First-principles data

[RPBE//rev-vdW-DF2] the reaction Ir(cyclo[CCH2CH2CHCHCH2CH2CH])* → Ir* + cyclo[CCH2CH2CHCHCH2CH2CH]* on Ir(100) (remark: a much lower path may exist; an earlier saddle may be higher; further bonds break past the saddle): activation barrier relative to the adsorbed reactant = 1.67 eV
[DD-RSH-CAM] α-aluminium oxide (R-3c), S_O defect (remark: the carriers may be the host's own; a charge may not be stable; a further charge may be stable): most positive thermodynamically stable charge state = 6 e
[r2SCAN+rVV10] hydrogen-terminated diamond(100) (2×1), a single H on every dimer atom, after 4.0 HCl per nm² have adsorbed, 1.01 nm^2 surface supercell (remark: a rebuilt layer, which a real surface needn't reach): number of back bonds broken in the simulation cell = 1
[LAK on r2SCAN geometries] amorphous indium gallium zinc oxide with an atomic ratio of In:Ga:Zn = 1:3:6, 84 O atoms, pristine, quenched model 7 (remark: such values missed their lab check; a learned potential made the glass): ¹⁷O C_Q magnitude averaged over all sites = 3.59 MHz, mean absolute value of C_Q (e²qQ/h) for ¹⁷O at the 48 sites bound to 3 metal centres = 4.49 MHz, mean absolute value of C_Q (e²qQ/h) for ¹⁷O at the 35 sites bound to 4 metal centres = 2.36 MHz